Computed values

## α-cristobalite SiO2(101) with 4.9 single silanols per nm², reaction O-Mg(EtCp)* + O3 → O-Mg(EtCpO3)* (oxidant's insertion; following O-H* + Mg(EtCp)2 → O-Mg(EtCp)* + EtCpH; the grafted Mg is bonded to one O and one OH of the surface), 1.63 nm² cell
r²SCAN+rVV10 results
TS bond distance C-O, shorter of the two bonds formed in the reaction: 1.61 Å
distance between C and O at the transition state, the longer of two bonds the reaction forms: 2.39 Å
lower limit of the transition-state imaginary frequency: 112 cm⁻¹